Simulation summary

Compound  Symmetry  Case  Functional  Result
In3GaTe10  Cm  -  r2SCAN+D3(BJ)  E_form -0.30 eV atom⁻¹
trigonal Co2AlSi2  P-3m1  (10-10) surface, t_film = 10.1 Å  PBEsol  average DOS within approximately ±0.2 eV of the Fermi level 0.508 states/eV per atom
rhombohedral TiTaC  R3m  tantalum-site hafnium (site 1 of 2), site fraction 1/8  r2SCAN+rVV10  substitution energy -0.17 eV
orthorhombic HfZrBi  Pnma  (010) surface, t_film = 7.8 Å  r²SCAN  surface energy per unit area 1.51 J/m^2
tetragonal LaZnSi  I-4m2  -  r2SCAN+SOC  average DOS within approximately ±0.2 eV of the Fermi level 0.573 states/eV per atom
D022 TaPd3  I4/mmm  Al substituting for Ta, 1 in 9  PBEsol  substitution energy -0.44 eV
tetragonal NiCu2Al  I-4m2  (100) surface, t_film = 3.6 Å  WC  E_vac − EF 4.49 eV
monoclinic silicon  P2_1/m  (010) surface, 11.5 Å film with H-terminated surfaces  WC  electron affinity χ 3.41 eV